{"compound": "Ti-Cu-Zn compound Ti5Cu8Zn3", "space_group": "#221", "method": "DFT-PBEsol", "calculated density [g/cm3]": 7.40, "formation energy with respect to competing phases [meV atom⁻¹]": 65, "DOS at E_F [per eV per atom]": 0.83}
{"compound": "gold aluminum silicide AuAlSi2", "space_group": "#156", "method": "DFT-r2SCAN", "calculated density [g/cm3]": 6.00, "formation energy with respect to competing phases [meV atom⁻¹]": 52, "cohesive energy of the solid [eV/atom]": 4.24, "DOS at E_F [per eV per atom]": 0.17}
{"compound": "BaGe2O4", "space_group": "P212121", "method": "DFT-r2SCAN", "calculated density [g/cm3]": 4.71, "formation energy with respect to competing phases [meV atom⁻¹]": 58, "cohesive energy of the solid [eV/atom]": 5.15}
{"compound": "Y4As2Se3", "space_group": "#12", "method": "r²SCAN+rVV10", "calculated density [g/cm3]": 5.10, "formation energy with respect to competing phases [meV atom⁻¹]": 15, "cohesive energy of the solid [eV/atom]": 5.53}
{"compound": "cesium lutetium nickel oxide Cs5LuNi4O10", "space_group": "#82", "method": "DFT-r2SCAN", "calculated density [g/cm3]": 5.46, "cohesive energy of the solid [eV/atom]": 4.28}
{"compound": "magnesium indium silicide MgInSi", "space_group": "#62", "method": "DFT-r2SCAN", "calculated density [g/cm3]": 4.37, "formation energy with respect to competing phases [meV atom⁻¹]": 208, "cohesive energy of the solid [eV/atom]": 2.82, "DOS at E_F [per eV per atom]": 0.25}
{"compound": "silver aluminum oxide AgAl3O5", "space_group": "#187", "method": "DFT-r2SCAN", "calculated density [g/cm3]": 4.95, "formation energy with respect to competing phases [meV atom⁻¹]": 70, "cohesive energy of the solid [eV/atom]": 5.83}
{"compound": "Sn2OS3", "space_group": "P-3", "method": "r²SCAN+rVV10", "calculated density [g/cm3]": 4.60, "formation energy with respect to competing phases [meV atom⁻¹]": 66, "cohesive energy of the solid [eV/atom]": 3.98}
{"compound": "magnesium manganese vanadium oxide Mg5MnV2O8", "space_group": "#6", "method": "r²SCAN+U", "calculated density [g/cm3]": 4.35, "formation energy with respect to competing phases [meV atom⁻¹]": 30}
{"compound": "tantalum germanide Ta4Ge", "space_group": "#5", "method": "DFT-r2SCAN", "calculated density [g/cm3]": 15.10, "formation energy with respect to competing phases [meV atom⁻¹]": 64, "cohesive energy of the solid [eV/atom]": 7.34, "DOS at E_F [per eV per atom]": 0.61}
{"compound": "Sr3MgGeP4", "space_group": "#14", "method": "DFT-r2SCAN", "calculated density [g/cm3]": 3.46, "formation energy with respect to competing phases [meV atom⁻¹]": 52, "cohesive energy of the solid [eV/atom]": 3.75}
{"compound": "Ti2SnO4", "space_group": "Imm2", "method": "r²SCAN+U+rVV10", "calculated density [g/cm3]": 5.06, "formation energy with respect to competing phases [meV atom⁻¹]": 48, "DOS at E_F [per eV per atom]": 0.23}
{"compound": "Mg5CBi2", "space_group": "Cmcm", "method": "r²SCAN+rVV10", "calculated density [g/cm3]": 5.49, "formation energy with respect to competing phases [meV atom⁻¹]": 47, "cohesive energy of the solid [eV/atom]": 2.88, "DOS at E_F [per eV per atom]": 0.00}
{"compound": "chromium silicide Cr2Si", "space_group": "#140", "method": "DFT-r2SCAN", "calculated density [g/cm3]": 5.48, "formation energy with respect to competing phases [meV atom⁻¹]": 95, "cohesive energy of the solid [eV/atom]": 3.98, "DOS at E_F [per eV per atom]": 0.61}
{"compound": "rhodium zinc antimonide RhZn3Sb3", "space_group": "#63", "method": "r²SCAN+rVV10", "calculated density [g/cm3]": 7.60, "formation energy with respect to competing phases [meV atom⁻¹]": 159, "cohesive energy of the solid [eV/atom]": 2.86, "DOS at E_F [per eV per atom]": 0.35}
{"compound": "zirconium tungsten nitride Zr2WN4", "space_group": "#12", "method": "DFT-r2SCAN", "calculated density [g/cm3]": 8.06, "cohesive energy of the solid [eV/atom]": 6.82, "DOS at E_F [per eV per atom]": 0.169}